Relaxed structures from a DFT study of a free-standing (01-12) film of 8 cation layers cut from α (corundum, R-3c) Al2O3; indexed on a 4.8 × 4.8 × 13.0 Å cell, 2×2 cell, bare, doped with 2 Mg for Al and 1 O vacancy per 97 Å² cell

They can include metastable forms, forms that only their symmetry keeps from distorting, and reference structures, such as a clean host or a free molecule. Many lattices were held, and may come from another functional. Learned potentials proposed many of the starting structures, and made any amorphous part.

A film (62 Al, 2 Mg and 95 O atoms), relaxed in r2SCAN+rVV10:
159
Lattice="9.4992 0 0 0 10.2354 0 0 0 26.6" pbc="T T F"
O 3.117 2.934 7.008
O 3.985 5.519 7.013
O 3.114 8.062 7.043
O 3.96 0.382 7.06
O 8.712 0.379 7.053
O 7.865 2.939 7.051
O 8.719 5.5 7.052
O 7.87 8.056 7.054
Al 2.505 4.613 7.395
Al 4.594 7.183 7.448
Al 4.592 2.049 7.454
Al 9.332 2.045 7.459
Al 7.247 4.603 7.456
Al 9.349 7.167 7.459
Al 2.486 9.723 7.462
Al 7.237 9.723 7.463
O 1.437 6.082 7.948
O 1.418 0.963 7.979
O 6.168 0.968 7.974
O 0.914 3.524 7.95
O 5.66 3.528 7.956
O 6.182 6.085 7.977
O 0.909 8.645 7.979
O 5.66 8.643 7.968
Al 2.318 2.406 8.709
Al 0.005 4.965 8.738
Al 4.775 4.982 8.702
Al 2.333 7.525 8.735
Al 7.098 7.523 8.745
Al 4.746 10.082 8.746
Al 7.077 2.408 8.75
Al 9.492 10.088 8.751
O 3.134 4.225 9.097
O 3.968 1.681 9.187
O 8.735 1.661 9.191
O 7.834 4.225 9.19
O 3.986 6.774 9.186
O 8.761 6.781 9.19
O 3.09 9.326 9.184
O 7.846 9.333 9.19
O 0.773 5.066 10.444
O 5.487 10.164 10.449
O 6.309 2.506 10.455
O 1.58 2.592 10.469
O 5.431 5.061 10.462
O 1.617 7.617 10.469
O 6.356 7.626 10.46
O 0.72 10.195 10.477
Al 2.416 4.296 10.681
Al 4.739 6.831 10.848
Al 2.349 9.378 10.848
Al 4.691 1.72 10.862
Al 9.47 1.742 10.868
Al 7.079 4.286 10.857
Al 9.476 6.826 10.877
Al 7.1 9.392 10.85
O 3.359 0.5 11.507
O 8.468 3.105 11.538
O 7.954 5.777 11.521
O 7.99 0.579 11.578
O 3.736 3.228 11.594
O 3.211 5.671 11.615
O 3.806 8.231 11.589
O 8.557 8.286 11.589
Mg 2.402 1.89 12.32
Al 7.096 2.045 12.257
Al 4.698 4.613 12.293
Mg 9.359 4.628 12.262
Al 2.355 7.172 12.279
Al 7.094 7.177 12.271
Al 4.721 9.709 12.253
Al 9.451 9.749 12.278
O 0.603 1.309 12.646
O 5.44 1.298 12.631
O 6.347 3.848 12.639
O 0.738 6.412 12.648
O 5.437 6.386 12.634
O 6.357 8.944 12.635
O 1.621 8.98 12.629
O 7.821 2.155 14.008
O 3.983 4.707 14.034
O 3.095 7.271 14.005
O 7.831 7.26 14.001
O 3.991 9.842 13.997
O 8.738 9.813 14.011
O 3.112 2.216 14.126
O 8.727 4.722 14.095
Al 9.467 1.38 14.344
Al 7.102 3.928 14.338
Al 9.486 6.482 14.328
Al 2.35 9.047 14.331
Al 7.093 9.047 14.341
Al 4.752 1.384 14.351
Al 4.74 6.501 14.352
Al 2.477 3.911 14.668
O 1.432 0.258 15.036
O 6.184 0.264 15.046
O 0.931 2.862 15.009
O 1.469 5.364 15.046
O 0.908 7.928 15.044
O 5.653 7.94 15.049
O 5.663 2.827 15.07
O 6.186 5.379 15.056
Al 2.379 1.631 15.792
Al 7.112 1.708 15.771
Al 4.807 4.284 15.811
Al 9.447 4.278 15.774
Al 2.372 6.839 15.762
Al 7.126 6.823 15.764
Al 4.732 9.383 15.764
Al 9.474 9.37 15.751
O 4.013 0.914 16.187
O 8.762 0.943 16.152
O 7.84 3.478 16.192
O 4.013 6.053 16.177
O 8.766 6.065 16.186
O 3.092 8.612 16.159
O 7.839 8.608 16.161
O 3.16 3.504 16.28
O 6.378 1.747 17.445
O 1.632 1.751 17.435
O 0.732 4.305 17.433
O 1.643 6.868 17.434
O 6.387 6.867 17.436
O 0.721 9.429 17.422
O 5.471 9.422 17.436
O 5.496 4.32 17.471
Al 4.727 1.009 17.904
Al 9.472 1.009 17.88
Al 2.386 3.579 17.946
Al 7.141 3.562 17.906
Al 4.731 6.138 17.906
Al 9.485 6.135 17.89
Al 2.379 8.69 17.882
Al 7.127 8.685 17.88
O 8.045 10.126 18.645
O 3.812 2.448 18.696
O 8.563 2.446 18.66
O 3.307 5.017 18.692
O 8.054 5.007 18.668
O 3.812 7.573 18.662
O 8.563 7.569 18.657
O 3.294 10.128 18.659
Al 2.231 1.361 19.175
Al 6.986 1.36 19.171
Al 0.116 3.93 19.166
Al 4.888 3.931 19.195
Al 2.238 6.494 19.171
Al 6.994 6.489 19.169
Al 0.12 9.044 19.157
Al 4.877 9.042 19.167
O 0.752 0.472 19.567
O 5.509 0.468 19.579
O 1.588 3.029 19.583
O 6.36 3.027 19.589
O 0.765 5.593 19.569
O 5.52 5.6 19.592
O 1.598 8.156 19.566
O 6.355 8.153 19.57

A film (62 Al, 2 Mg and 95 O atoms), relaxed in r2SCAN+rVV10:
159
Lattice="9.4992 0 0 0 10.2354 0 0 0 26.6" pbc="T T F"
O 7.901 2.943 7.022
O 8.767 5.524 7.029
O 4.002 0.39 7.062
O 8.741 0.394 7.072
O 3.159 2.951 7.055
O 4.008 5.507 7.055
O 3.158 8.068 7.064
O 7.901 8.072 7.057
Al 7.289 4.623 7.412
Al 4.624 2.054 7.47
Al 9.382 2.059 7.462
Al 2.533 4.616 7.459
Al 4.635 7.176 7.466
Al 9.382 7.19 7.461
Al 2.524 9.735 7.469
Al 7.268 9.731 7.474
O 1.454 0.981 7.979
O 6.207 0.976 7.996
O 0.946 3.538 7.954
O 5.702 3.525 7.989
O 1.468 6.096 7.981
O 6.222 6.087 7.955
O 0.945 8.655 7.967
O 5.695 8.656 7.983
Al 7.116 2.415 8.719
Al 0.062 4.99 8.716
Al 4.782 4.977 8.75
Al 7.118 7.529 8.743
Al 0.03 10.086 8.746
Al 2.369 2.425 8.751
Al 2.385 7.535 8.755
Al 4.776 10.096 8.761
O 7.915 4.221 9.118
O 4.029 1.676 9.197
O 8.757 1.693 9.203
O 3.114 4.236 9.192
O 4.049 6.79 9.193
O 8.771 6.781 9.196
O 7.873 9.343 9.197
O 3.125 9.355 9.198
O 1.604 2.514 10.447
O 5.549 5.058 10.448
O 1.635 7.646 10.45
O 0.701 5.05 10.469
O 6.396 7.619 10.465
O 0.749 10.179 10.459
O 5.504 10.204 10.482
O 6.398 2.567 10.556
Al 7.19 4.334 10.696
Al 0.024 1.714 10.859
Al 4.737 1.744 10.88
Al 2.363 4.294 10.868
Al 0.026 6.848 10.864
Al 4.756 6.83 10.891
Al 2.382 9.405 10.868
Al 7.117 9.36 10.857
O 8.087 0.554 11.534
O 3.761 3.114 11.538
O 3.231 5.791 11.509
O 3.306 0.603 11.591
O 8.468 3.2 11.641
O 7.993 5.683 11.617
O 3.837 8.297 11.578
O 8.577 8.264 11.58
Al 7.214 1.879 12.28
Al 2.386 2.065 12.291
Mg 4.616 4.646 12.293
Al 9.497 4.63 12.32
Al 2.38 7.189 12.287
Al 7.129 7.177 12.313
Al 0.007 9.707 12.287
Al 4.735 9.73 12.289
O 0.72 1.297 12.611
O 5.505 1.373 12.637
O 1.639 3.851 12.626
O 0.725 6.425 12.61
O 5.505 6.427 12.643
O 1.651 8.968 12.625
O 6.4 8.996 12.624
O 7.849 2.114 13.955
O 3.1 2.158 13.998
O 8.858 4.756 14.002
O 3.108 7.289 13.994
O 7.86 7.282 14.002
O 8.766 9.824 13.98
O 4.019 9.852 13.986
O 3.975 4.741 14.096
Al 0.007 1.378 14.355
Al 4.746 1.395 14.374
Al 2.364 3.95 14.375
Al 0.013 6.495 14.362
Al 4.751 6.503 14.369
Al 2.374 9.059 14.359
Al 7.112 9.063 14.366
Mg 7.184 3.986 14.498
O 1.45 0.275 15.029
O 6.199 0.283 15.039
O 0.921 2.829 15.041
O 5.639 2.829 15.033
O 0.921 7.952 15.038
O 5.663 7.982 15.036
O 1.465 5.402 15.068
O 6.138 5.468 15.08
Al 2.372 1.718 15.773
Al 7.121 1.73 15.765
Al 0.01 4.273 15.784
Al 4.735 4.288 15.768
Al 2.379 6.835 15.78
Al 7.114 6.84 15.773
Al 4.743 9.399 15.77
Al 9.493 9.387 15.763
O 8.763 0.931 16.139
O 4.007 0.936 16.157
O 7.919 3.449 16.246
O 3.096 3.488 16.18
O 3.994 6.093 16.203
O 8.756 6.06 16.166
O 3.098 8.634 16.151
O 7.852 8.623 16.152
O 1.626 1.761 17.431
O 6.382 1.76 17.433
O 0.742 4.333 17.446
O 5.485 4.327 17.434
O 1.63 6.896 17.438
O 6.389 6.9 17.441
O 0.728 9.443 17.425
O 5.477 9.445 17.432
Al 4.729 1.029 17.887
Al 9.471 1.027 17.882
Al 2.391 3.588 17.895
Al 7.144 3.583 17.905
Al 9.479 6.144 17.892
Al 4.731 6.154 17.893
Al 2.385 8.706 17.886
Al 7.133 8.703 17.885
O 3.299 10.147 18.647
O 8.048 10.143 18.64
O 3.813 2.466 18.651
O 8.566 2.456 18.688
O 3.303 5.028 18.666
O 8.054 5.029 18.666
O 3.814 7.593 18.66
O 8.565 7.588 18.652
Al 2.233 1.381 19.161
Al 6.986 1.382 19.167
Al 0.132 3.942 19.174
Al 4.877 3.947 19.161
Al 2.238 6.506 19.168
Al 6.99 6.507 19.169
Al 0.128 9.06 19.16
Al 4.878 9.062 19.167
O 0.759 0.486 19.566
O 5.509 0.491 19.572
O 1.608 3.046 19.573
O 6.348 3.048 19.572
O 0.764 5.611 19.578
O 5.514 5.613 19.57
O 1.604 8.172 19.571
O 6.357 8.173 19.575
